Calculated properties

Crystal  Symmetry  Functional  Modulus of rigidity [GPa]  Elastic modulus [GPa]
LiFe4Ni15  P4/mmm, No. 123  DFT (r2SCAN)  99  254